formula & symmetry & theory & theoretical VBM–CBM gap [eV] \\
\hline
MnN & F-43m & r²SCAN & 0.00 \\